First-principles data

Compound; Symmetry; System; Theory; Lowest optical phonon frequency at Γ (imaginary shown as negative) [cm^-1]
rutile SnO2; P42/mnm; +1.6% uniaxial strain along [110]; PBEsol; 111.1